First-principles data

Task: estimate the PET-MAD-S 1.6 (machine-learned potential) result for the (110) Pd4AuSn surface (C2/m) (slab thickness = 3.6 Å).
Answer: specific surface energy 1.52 J m-2

Q: What does rVV10 give for the (100) surface of beta-PbO2 (P42/mnm) (12.5 Å film) (remark: doubtful: it includes the strain energy of another functional's geometry)?
A: The specific surface energy is 0.98 J m-2.

Task: estimate the r2SCAN result for the (100) surface of Fe3N2 (Pnma) (5.7 Å film) (remark: doubtful).
Answer: specific surface energy 1.40 J m-2

Q: What does r2SCAN+SOC give for the (110) Rh3PtAl4 surface (P4/mmm) (slab thickness = 4.1 Å) (remark: doubtful: it includes the strain energy of another functional's geometry)?
A: The specific surface energy is 1.96 J m-2.

Q: What does LDA give for the (10-10) Y6MoSb2 surface (P-62m) (slab thickness = 7.0 Å) (remark: doubtful: it includes the strain energy of another functional's geometry)?
A: The specific surface energy is 1.01 J m-2.

Task: estimate the PET-MAD-S 1.6 (machine-learned potential) result for the (100) NaBaAgSnSe4 surface (I-4) (slab thickness = 11.1 Å).
Answer: specific surface energy 0.27 J m-2

Task: estimate the HSE06 result for the (100) BaCu2Si surface (Pmmn) (slab thickness = 6.2 Å) (remark: doubtful: it includes the strain energy of another functional's geometry).
Answer: specific surface energy 0.89 J m-2

Task: estimate the PBEsol result for the (110) PtIn5 surface (I4/mcm) (slab thickness = 3.5 Å).
Answer: specific surface energy 0.70 J m-2

Q: What does PET-OMat-S (machine-learned potential) give for the (010) Y6CSe5 surface (C2/m) (slab thickness = 5.9 Å)?
A: The specific surface energy is 0.67 J m-2.

Q: What does r2SCAN+SOC give for the (100) surface of Ti5AlPb2 (I4/mcm) (10.6 Å film) (remark: doubtful: it includes the strain energy of another functional's geometry)?
A: The specific surface energy is 1.53 J m-2.

Task: estimate the r2SCAN+SOC result for the (010) CdSiN2 surface (Pna21) (slab thickness = 10.0 Å) (remark: doubtful: it includes the strain energy of another functional's geometry).
Answer: specific surface energy 1.92 J m-2

Task: estimate the PBEsol result for the (001) surface of CsHg2GaSe4 (I222) (9.1 Å film).
Answer: specific surface energy 0.13 J m-2

Q: What does r2SCAN give for the (001) surface of Rh2Zn (I4/mmm) (16.4 Å film)?
A: The specific surface energy is 2.76 J m-2.

Q: What does LDA give for the (100) TiNiGeSi surface (Pmn21) (slab thickness = 7.7 Å) (remark: doubtful: it includes the strain energy of another functional's geometry)?
A: The specific surface energy is 1.56 J m-2.

Task: estimate the PET-OMAD-S (machine-learned potential) result for the (100) TiNbSi4 surface (C2/m) (slab thickness = 20.4 Å).
Answer: specific surface energy 1.46 J m-2

Q: What does PBEsol give for the (010) BaPtAuBiSb surface (P21/m) (slab thickness = 9.6 Å)?
A: The specific surface energy is 0.66 J m-2.

Q: What does PBEsol give for the (110) LaSb surface (P4/mmm) (slab thickness = 8.8 Å)?
A: The specific surface energy is 0.77 J m-2.

Q: What does optB86b-vdW give for the (110) FeB-type ZrGe surface (slab thickness = 6.8 Å) (remark: doubtful: it includes the strain energy of another functional's geometry)?
A: The specific surface energy is 1.74 J m-2.

Task: estimate the mBEEF result for the (11-20) NiAs-type TiS surface (slab thickness = 11.2 Å) (remark: doubtful: it includes the strain energy of another functional's geometry).
Answer: specific surface energy 1.05 J m-2

Q: What does r2SCAN+SOC give for the (10-10) BaRh2Sn surface (P63/mmc) (slab thickness = 11.8 Å) (remark: doubtful: it includes the strain energy of another functional's geometry)?
A: The specific surface energy is 1.29 J m-2.

Q: What does MACE-MPA-0 (machine-learned potential) give for the (001) Ti4C2O surface (C2/m) (slab thickness = 13.9 Å)?
A: The specific surface energy is 2.18 J m-2.

Q: What does r2SCAN give for the (010) AcHO2 surface (P21/m) (slab thickness = 12.2 Å)?
A: The specific surface energy is 0.76 J m-2.

Q: What does PET-MAD-S 1.6 (machine-learned potential) give for the (010) ordered ZnS0.4Se0.2Te0.4 surface (Cm) (slab thickness = 8.1 Å)?
A: The specific surface energy is 0.37 J m-2.

Q: What does r2SCAN give for the (110) LiAuS2 surface (C2/m) (slab thickness = 12.6 Å)?
A: The specific surface energy is 0.92 J m-2.